Ba3Dy4O9 in R32 was studied in HSE06 (remark: 4f levels left out), where its calculated least direct gap equals 4.71 eV.